With r2SCAN, we obtain for the (101) surface plane of orthorhombic Ca1 Rh2 Si1 (space group Pnma) a surface formation energy of 1.24 J m-2.